Simulation summary

[harmonic transition-state theory on rev-vdW-DF2] elementary reaction MoCl5(ads) + SiCl3(ads) → MoCl4(ads) + SiCl4(ads) on Si-terminated hex-MoSi2(10-11) (remark: this method missed its lab check on barriers; the surface itself rearranges; further bonds break past the saddle): common logarithm of the rate constant of the forward reaction in s⁻¹ per site, at 200 °C and unit coverages = 3.1, common logarithm of the rate constant of the forward reaction in s⁻¹ per site, at 300 °C and unit coverages = 4.8, common logarithm of the rate constant of the forward reaction in s⁻¹ per site, at 400 °C and unit coverages = 6.0, 300 °C reverse rate constant per site at unit coverages, log10(k/s⁻¹) = 5.3
[r2SCAN+rVV10] uncovered (111) face of rhodium, band of the C-H stretch of CH bonded to two C and Rh (the higher in wavenumber of 2 such; 4 modes per cell) at the reacting site before the step C5H5* + H* → CpH (earlier: CpH dissociates at a bond to H), lateral cell size 1.0 nm²: bond length averaged over the stretching bonds = 1.085 Å, bond-parallel Cartesian force constant k_∥ between the two bonded atoms = 32.6 eV/Å²